{"formula": "GaTa4Te3SeS4", "sg": "R3m, #160", "xc": "r2SCAN", "DOS near E_F (about ±0.4 eV) [states/eV per atom]": 0.447}
{"formula": "VTiNb2S5O3", "sg": "Cm, #8", "xc": "AM05", "DOS near E_F (about ±0.4 eV) [states/eV per atom]": 0.446, "spin polarisation near the Fermi level [%]": 62.88, "highest spin moment of any atom [μB]": 1.654}
{"formula": "LaPt4Ni", "sg": "P6/mmm", "xc": "WC", "DOS near E_F (about ±0.4 eV) [states/eV per atom]": 0.769}
{"formula": "β-BiFeO3", "sg": "Pnma", "case": "(001) surface, 8.1 Å film", "xc": "LDA", "remark": "not the ground state", "DOS near E_F (about ±0.2 eV) [states/eV per atom]": 0.473, "spin polarisation near the Fermi level [%]": -66.11, "highest spin moment of any atom [μB]": 3.538}
{"formula": "Ca4FeO5", "sg": "I4/m", "case": "(110) surface, 10.4 Å film", "xc": "PBEsol+U", "remark": "doubtful: it includes the strain energy of another functional's geometry", "surface energy per unit area [J m-2]": 0.72}
{"formula": "Fe2BaB2O7", "sg": "R32, #155", "case": "N_O center (2-fold site), 1-in-28 replacement", "xc": "PBEsol", "remark": "not the ground state", "total spin magnetic moment of the cell [μB]": 35, "highest spin moment of any atom [μB]": 3.672}
{"formula": "Sc3CuO", "sg": "Cmcm", "case": "(110) surface, 6.3 Å film", "xc": "HSE06", "workfunction [eV]": 2.96}
{"formula": "PtIr", "sg": "P4/nmm, #129", "case": "Va_Pt⁰ center, 32-atom cell, Pt-rich growth conditions", "xc": "PBEsol", "E_form [eV]": 1.39}
{"formula": "AuIr2Sc4", "sg": "R-3m, #166", "case": "Hf_Sc center (11-fold site), 1-in-16 replacement", "xc": "r2SCAN", "length of lattice vector a [Å]": 4.590, "cell length c [Å]": 22.18, "mean dopant–neighbour distance over the 11 closest atoms [Å]": 3.005, "relative change in mean atomic volume [%]": 0.192}
{"formula": "BSiGeP", "sg": "P-4, #81", "xc": "PBEsol", "atomic volume [Å^3/atom]": 15.9}
{"formula": "AlAg5", "sg": "Pmmn, #59", "xc": "r2SCAN+SOC", "DOS near E_F (about ±0.4 eV) [states/eV per atom]": 0.278}
{"formula": "GaBi3O6", "sg": "P21/c, #14", "xc": "HISS+SOC", "conduction-band effective mass [m_e]": 0.79}
{"formula": "Ni3WMo2P3", "sg": "Amm2, #38", "xc": "HSE06", "atomic volume [Å^3/atom]": 12.0}
{"formula": "Al4InTe7", "sg": "Pmn21, #31", "xc": "HSE06", "calculated largest energy gap near the Fermi level [eV]": 1.875, "calculated ε(lowest unoccupied) − ε(highest occupied) [eV]": 0.000}
{"formula": "FeHfBa2O6", "sg": "Fm-3m, #225", "case": "Hf_Ba⁰ center, 30-atom supercell", "xc": "HSE06", "DOS near E_F (about ±0.4 eV) [states/eV per atom]": 0.028, "spin polarisation near the Fermi level [%]": 99.18, "total spin magnetic moment of the cell [μB]": 14, "highest spin moment of any atom [μB]": 4.169}
{"formula": "CuIr", "sg": "C2/m, #12", "xc": "PBEsol", "DOS near E_F (about ±0.2 eV) [states/eV per atom]": 1.083}
{"formula": "RuPbO3", "sg": "P21/m, #11", "xc": "rVV10", "reciprocal of the direction-averaged inverse hole effective mass [m_e]": 0.560, "shear modulus (VRH average) [GPa]": 37.62, "E_VRH [GPa]": 100.0, "Poisson's ratio from the Hill-averaged bulk and shear moduli": 0.330}
{"formula": "ordered HgSe0.25S0.75", "sg": "Pm, #6", "xc": "LDA", "conduction-band effective mass [m_e]": 0.42}
{"formula": "Zn3ScMg", "sg": "P21/m, #11", "case": "Va_Zn⁰ center (3-fold site), 40-atom supercell, referenced to the pure elements", "xc": "LDA", "remark": "doubtful: it includes the strain energy of another functional's geometry", "E_form [eV]": 1.79}
{"formula": "CuURbS3", "sg": "Cmcm, #63", "case": "Se_S center (5-fold site), 1-in-18 replacement", "xc": "SevenNet-l3i5 (machine-learned potential)", "substitutional energy [eV]": 0.27}
{"formula": "Al4NiRh2Ir(10-10) surface", "sg": "R-3m, #166", "case": "4.8 Å thick layer", "xc": "HSE06", "DOS near E_F (about ±0.2 eV) [states/eV per atom]": 0.342}
{"formula": "PbO (lead monoxide)", "sg": "P63mc, #186", "case": "2D sheet, 4 layers thick", "xc": "r2SCAN", "remark": "doubtful", "ionization potential (IP) [eV]": 4.24}
{"formula": "ZrTeS4", "case": "neutral Te vacancy in a sheet, 36-atom cell", "xc": "PBEsol", "remark": "doubtful", "workfunction [eV]": 6.35}
{"formula": "SnHf3Te4", "sg": "I4mm, #107", "xc": "r2SCAN+rVV10", "incompressibility [GPa]": 41}
{"formula": "GaZnScCa", "sg": "F-43m, #216", "xc": "PBEsol", "elastic stiffness c44 [GPa]": 53.30, "Poisson's ratio from the Hill-averaged bulk and shear moduli": 0.237, "polycrystalline longitudinal sound velocity [km/s]": 4.961, "transverse wave speed c_T in a polycrystalline solid [km/s]": 2.912, "Debye temperature Θ_D from the average sound velocity [K]": 351.4}
{"formula": "Al4CuRu4Nb", "sg": "Amm2, #38", "case": "Ru_Al⁰ center (next to 6 Al, 2 Cu and 6 Ru), 40-atom supercell", "xc": "HSE06", "DOS near E_F (about ±0.4 eV) [states/eV per atom]": 0.226}
{"formula": "GeSi8C", "sg": "R3m, #160", "xc": "PET-MAD-S 1.6 (machine-learned potential)", "atomic volume [Å^3/atom]": 18.4}
{"formula": "GaPtSi", "sg": "F-43m, #216", "case": "Sb_Si center, 1-in-8 replacement", "xc": "LDA", "DOS near E_F (about ±0.4 eV) [states/eV per atom]": 0.291}
{"formula": "ZrTi2SiO8", "sg": "Cmmm", "case": "(010) surface, 9.7 Å film", "xc": "r2SCAN", "surface energy per unit area [J m-2]": 0.87}
{"formula": "Ru2LaSiP", "sg": "Fmm2, #42", "xc": "r2SCAN", "calculated band gap [eV]": 0.00}
{"formula": "Y2Mg4Ca3(0001) surface", "sg": "P-3m1, #164", "case": "10.2 Å thick layer", "xc": "r2SCAN", "calculated band gap [eV]": 0.00}
{"formula": "InHf5", "sg": "P4/mmm, #123", "xc": "r2SCAN", "DOS near E_F (about ±0.2 eV) [states/eV per atom]": 1.027}